Computed values

With r2SCAN meta-GGA, we obtain for Si0.5Ge0.5 contacted by amorphous Ti0.50(Si,Ge)0.50 (wide sample 7) with Ga in place of Ge at site 5 of plane 3 (neighboring atoms: 2 Ge, 2 Si) an added volume ΔV from the dopant of -1.27 Å^3, an energy change remaining after removal of the dopant of 0.00018 eV and a residual volume change after dopant removal (absolute value) of 0.28 Å^3.